{"formula": "near-interface Si dangling bond (back bonds: 2 Si, 1 O) in Al2O3 on Si(001)", "case": "0.6 Å into the Si from interface 1, the upper (001) face of Si against Al2O3, total charge 0, reaction: Si-H + HCl → Si-Cl + H2", "xc": "HISS", "remark": "one path at one site in one model; not checked against measurements", "reaction energy from separated reactants to separated products [eV]": -0.04}
{"formula": "model 3 of the (Si2O)≡Si• dangling bond near the Si(001)/SiO2 interface", "case": "0.7 Å into the Si from interface 2, total charge 0, reaction: Si• + HF → Si-F + H", "xc": "RPBE", "remark": "one path at one site in one model; not checked against measurements", "reaction energy from separated reactants to separated products [eV]": 0.63}
{"formula": "As3≡Ga• dangling bond near the Al2O3/In0.5Ga0.5As(110) interface", "case": "1.2 Å into the In0.5Ga0.5As from interface 1, the upper (110) face of In0.5Ga0.5As against Al2O3, total charge 0, reaction: Ga• + H2 → Ga-H + H", "xc": "HISS", "remark": "one path at one site in one model; not checked against measurements", "reaction energy from separated reactants to separated products [eV]": 1.47}
{"formula": "Ge3≡Ge• dangling bond near the GeO2/Ge(001) interface", "case": "1.5 Å into the Ge from interface 2, total charge 0, reaction: Ge• + H2 → Ge-H + H", "xc": "r2SCAN+rVV10", "remark": "one path at one site in one model; not checked against measurements", "reaction energy from separated reactants to separated products [eV]": 1.81}
{"formula": "an Al dangling bond (backed by three N) near the interface of Si3N4 on the polar faces of Al0.25Ga0.75N", "case": "0.7 Å into the Al0.25Ga0.75N from interface 1, the metal face, (0001), of Al0.25Ga0.75N against Si3N4, total charge 0, reaction: Al• + H2 → Al-H + H", "xc": "HISS", "remark": "one path at one site in one model; not checked against measurements", "reaction energy from separated reactants to separated products [eV]": 0.79}
{"formula": "a Ge dangling bond (backed by two Ge and one O) near the interface of SiO2 on Ge(001)", "case": "0.6 Å into the Ge from interface 1, total charge 0, reaction: Ge• + HF → Ge-F + H", "xc": "HISS", "remark": "one path at one site in one model; not checked against measurements", "reaction energy from separated reactants to separated products [eV]": 0.93}
{"formula": "near-interface Ga dangling bond backed by three N, SiO2 on the polar faces of GaN", "case": "0.7 Å into the GaN from interface 1, the Ga face, (0001), of GaN against SiO2, total charge 0, reaction: Ga• + HF → Ga-F + H", "xc": "HSE", "remark": "one path at one site in one model; not checked against measurements", "reaction energy from separated reactants to separated products [eV]": 0.74}
{"formula": "dangling bond on a Ga atom back-bonded to two Sb and one O, near the interface between Al2O3 and GaSb(001) terminated by Ga", "case": "0.2 Å into the GaSb from interface 1, the upper cation-terminated (001) face of GaSb against Al2O3, total charge 0, reaction: Ga• + H2 → Ga-H + H", "xc": "LC-ωPBE", "remark": "one path at one site in one model; not checked against measurements", "reaction energy from separated reactants to separated products [eV]": 1.31}
{"formula": "Si₂Ge≡Ge• centre near the SiO2/relaxed Si0.5Ge0.5(001) interface", "case": "0.5 Å into the Si0.5Ge0.5 from interface 2, total charge 0, reaction: Ge• + HF → Ge-F + H", "xc": "HISS", "remark": "one path at one site in one model; not checked against measurements", "reaction energy from separated reactants to separated products [eV]": 1.07}
{"formula": "silicon dangling bond with back bonds to two silicon atoms and one oxygen atom near the interface of HfO2/nitrided SiO2 on (001) silicon", "case": "0.4 Å into the Si from interface 1, the upper (001) face of Si against SiO2, total charge 0, reaction: Si• + H2 → Si-H + H", "xc": "RPBE", "remark": "one path at one site in one model; the same calculation in HSE06 missed its lab check", "reaction energy from separated reactants to separated products [eV]": 1.14}
{"formula": "a Si dangling bond (backed by three Si) near the interface of SiO2 on Si0.75Ge0.25(001) strained to Si", "case": "0.8 Å into the Si0.75Ge0.25 from interface 2, total charge 0, reaction: Si• + H2 → Si-H + H", "xc": "HSE", "remark": "one path at one site in one model; an end point may not be fully relaxed; this method missed its lab check", "reaction energy from separated reactants to separated products [eV]": 1.17}
{"formula": "dangling bond on an N atom bonded to two Si, near the Si2N2O–Si(001) interface", "case": "4.7 Å into the amorphous Si2N2O from interface 2, total charge 0, reaction: N• + H2 → N-H + H", "xc": "LC-ωPBE", "remark": "one path at one site in one model; not checked against measurements", "reaction energy from separated reactants to separated products [eV]": -0.69}
{"formula": "near-interface Si dangling bond with three C back-bonds at SiO2/4H-SiC(1-100)", "case": "0.2 Å into the 4H-SiC from interface 1, total charge 0, reaction: Si• + HF → Si-F + H", "xc": "r²SCAN", "remark": "one path at one site in one model; not checked against measurements", "reaction energy from separated reactants to separated products [eV]": -0.56}